Calculated properties

Crystal	Space group	System	Functional	Density of states within about 0.4 eV of the Fermi energy [states/eV per atom]
Zn3Pt2Sr	P6/mmm	neutral Sr self-interstitial (Sr_i), 36-atom supercell	r²SCAN+D3(BJ)	0.387